Simulation summary

Task: estimate the DFT-HSE06 result for Nb2Cu in P4/nmm, No. 129 (fixed Nb2Au cell).
Answer: density of states within about 0.2 eV of the Fermi level 0.592 states/eV per atom

Task: estimate the rev-vdW-DF2 result for Pt6ZnSb in Fm-3m, No. 225.
Answer: density of states within about 0.2 eV of the Fermi level 0.629 states/eV per atom